Computed values

With HSE06, we obtain for Ca1 Sn2 Y1 [P4/mmm] a polycrystalline shear modulus in the Voigt-Reuss-Hill approximation of 24.85 GPa, a Young's modulus (Voigt–Reuss–Hill average) of 64.33 GPa, a single-crystal elastic constant C11 of 73.39 GPa, a single-crystal elastic constant C12 of 37.90 GPa, a single-crystal elastic constant C13 of 35.80 GPa and a single-crystal elastic constant C33 of 110.2 GPa.
With r²SCAN, we obtain for Li2CdSnSeSTe2 [Cm] (remark: doubtful) a CBM effective mass of 0.28 m₀.
Calculations on Br1 F2 I1 Pd1 Rb2 [Pm] with r2SCAN+D3(BJ) yield a highest Γ-point phonon frequency of the simulation cell of 413.2 cm⁻¹.
With HSE06, we obtain for Al4 In1 La2 Zn3 [Amm2] (remark: without LO-TO splitting) an ω_max(Γ) of 284 cm⁻¹.